Calculated properties

compound; symmetry; theory; result
Sr3Tm2UP6; C2/m; r2SCAN+rVV10 shifted to the HSE06 gap; "refractive index n (λ → ∞) 3.32; electronic part of the relative permittivity (εel) 11.0; n(589 nm) 3.84; birefringence Δn at long wavelengths 0.257; optical anisotropy Δn (589 nm) 0.548; optical absorption edge at 1 μm⁻¹ (direct transitions only) 1.44 eV"
NpIBrF; R3m; r2SCAN+rVV10 shifted to the HSE06 gap; "refractive index n (λ → ∞) 2.01; electronic part of the relative permittivity (εel) 4.04; n(589 nm) 2.07; birefringence Δn at long wavelengths 0.006; optical anisotropy Δn (589 nm) 0.001; Abbe value 21"
K2CaHfSe4; P2/m; r2SCAN+rVV10 shifted to the HSE06 gap; "refractive index n (λ → ∞) 2.38; electronic part of the relative permittivity (εel) 5.65; n(589 nm) 2.59; birefringence Δn at long wavelengths 0.190; optical anisotropy Δn (589 nm) 0.301; optical absorption edge at 1 μm⁻¹ (direct transitions only) 1.93 eV"
Ba2YGaO5; P21/c; r2SCAN shifted to the HSE06 gap; "refractive index n (λ → ∞) 1.89; electronic part of the relative permittivity (εel) 3.57; n(589 nm) 1.92; birefringence Δn at long wavelengths 0.018; optical anisotropy Δn (589 nm) 0.019; Abbe value 40"